DFT results

cubic CoNi3S4 (#215) by r²SCAN with spin–orbit coupling → orbital moment of Ni for a-axis magnetisation 0.015 μB, orbital moment of Co for a-axis magnetisation 0.020 μB, orbital moment of S for a-axis magnetisation 0.002 μB
tetragonal SbSn4Te3 (#139) by r²SCAN+rVV10 → real part of the dielectric constant at a wavelength of 633 nm -24, imaginary permittivity ε″ at 633 nm 39
triclinic C13H10Cl2N2PtS (#2) by r²SCAN+rVV10 → distance to the convex hull 338 meV atom⁻¹, E_coh per atom 5.01 eV per atom, mass density 2.50 g cm⁻³, formation energy with SOC -0.011 eV per atom
tetragonal Al4FeRu5 (#123) by r2SCAN → Fe 3d PDOS per atom integrated over occupied states 6.4, E_F-referenced center of mass of the occupied Fe 3d partial DOS -3.53 eV, Ru 4d PDOS per atom integrated over occupied states 7.6, E_F-referenced center of mass of the occupied Ru 4d partial DOS -2.30 eV, Al 3p PDOS per atom integrated over occupied states 2.0, E_F-referenced center of mass of the occupied Al 3p partial DOS -3.72 eV
trigonal Cl6InRbSr (#163) by r²SCAN+rVV10 shifted to the HSE06 gap → static refractive index n(0) 1.63, electronic part of the relative permittivity (ε_el) 2.67, 589 nm refractive index 1.66, Δn(λ → ∞) 0.015, Δn at 589 nm 0.016, V_d 41
tetragonal CuNi9Ti2 (#123) by r2SCAN → ε″ (interband, 3 eV) 18, ε″ (interband, 5 eV) 7.0
orthorhombic BH5LiN (#61) by r²SCAN+rVV10 → pressure derivative of the band gap 33.1 meV/GPa, calculated band gap volume deformation potential -0.69 eV, calculated direct band gap deformation potential ∂E_g,dir/∂ln V -1.27 eV, incompressibility K 20.9 GPa
monoclinic Br6KRbRu (#5) by r²SCAN+rVV10 → minimum ruthenium–bromine bond distance d_min 2.49 Å, minimum potassium–bromine bond distance d_min 3.22 Å, minimum rubidium–bromine bond distance d_min 3.30 Å
CaCdSiO4 (Pnma) by r²SCAN shifted to the HSE06 gap → n_a(589 nm) 1.73, refractive index for 589 nm light polarised parallel to the b-axis 1.75, refractive index for 589 nm light polarised parallel to the c-axis 1.76
hexagonal InMg5 (#189) by r2SCAN → In 5s PDOS per atom integrated over occupied states 1.7, E_F-referenced center of mass of the occupied In 5s partial DOS -5.87 eV, In 5p PDOS per atom integrated over occupied states 3.7, E_F-referenced center of mass of the occupied In 5p partial DOS -2.85 eV
orthorhombic CuHfS3Sn (#51) by HSE06 → calculated band gap E_g 0.00 eV
Sr2Ca2Bi2Se (I4/mmm) by r²SCAN shifted to the HSE06 gap with spin–orbit coupling → calculated absorption onset energy minus bandgap 0.21 eV, optical absorption edge at 10 μm⁻¹ (direct transitions only) 1.41 eV, α_direct at λ = 589 nm 26 per μm, η_max of an ideal 0.5 μm thick solar cell (direct transitions only) 14.7 %
tetragonal CrCuO6Sb (#102) by r2SCAN → mean Cu spin magnetic moment including the spin polarization it induces 1.75 μB, mean Cr spin magnetic moment including the spin polarization it induces 1.76 μB
cubic CoIrY2 (#225) by r2SCAN → cell volume per atom 19.8 Å3/atom
monoclinic FeMn3Nb8O24 (#3) by r²SCAN+U → absolute difference between majority- and minority-spin VBM energies 0.65 eV, onset of opposite-spin states above the bottom of the conduction band 0.04 eV
Ba2Sr2Bi2Se (I4/mmm) by HSE06 → calculated band gap E_g 0.95 eV